Calculated properties

According to r2SCAN+U and HSE06, CuFeV4O12 in C2 has a high-frequency dielectric constant of 5.37, a lattice contribution to the static dielectric constant of 6.67, a refractive index of 2.32, an optical anisotropy Δn of 0.152, an electronic zero-frequency reflectivity R(0) of 0.158 and an α_e of 33.8 Å³ per formula unit.
At the r2SCAN with spin–orbit coupling level, electrons in CaAgP in P-62m (remark: The undoped crystal's own electrons and holes change the coefficient by 10 μV/K or more up to 10¹⁸ per cm³ at 300 K, up to 10¹⁹ at 600 K and up to 10¹⁹ at 900 K, and the second set's often at heavier doping and lower temperature too. Those values, of which some even have their sign reversed, hang on the gap, and on giving electrons and holes the same relaxation time. r2SCAN usually makes a gap too narrow. HSE06 gives these bands a gap of 0.18 eV) shows a Seebeck coefficient at room temperature and a carrier concentration of 1e+18 cm⁻³ of -26 μV K⁻¹, a Seebeck coefficient at room temperature and a carrier concentration of 1e+19 cm⁻³ of -50 μV K⁻¹ and a Seebeck coefficient at room temperature and a carrier concentration of 1e+20 cm⁻³ of -23 μV K⁻¹.
According to HSE06, the 2p3/2 core orbital of phosphorus in chalcopyrite magnesium silicon phosphide has a core-electron binding energy (CEBE) measured from the VB top of 127.49 eV.
According to r2SCAN, Na2Si2O5 in P21/c has a square root of the a-axis mean-square displacement of Na at 298 K of 0.110 Å, a u_rms(Na) along b at 298 K of 0.113 Å, a u_rms of Na along c at 298 K of 0.113 Å, a square root of the a-axis mean-square displacement of Si at 298 K of 0.074 Å, a u_rms(Si) along b at 298 K of 0.073 Å and a u_rms of Si along c at 298 K of 0.081 Å.